We ran LAK on r2SCAN geometries on an In atom (bonded to 5 O; to 6 O without the defect; 2.22 Å from the defect) at an O vacancy (charge 0; the missing O was bonded to 1 In and 3 Zn; nearest metals Zn at 1.7 Å, Zn at 1.8 Å, In at 2.2 Å, Zn at 2.7 Å and In at 3.0 Å) in a-In-Zn-O (cation ratio In:Zn = 1:2) (remark: such values missed their lab check, which had only other elements; a learned potential made the glass; it may ionize in a larger cell; includes a lasting rearrangement of the glass) and found that its nuclear quadrupole interaction constant C_Q(¹¹⁵In) is -114 MHz.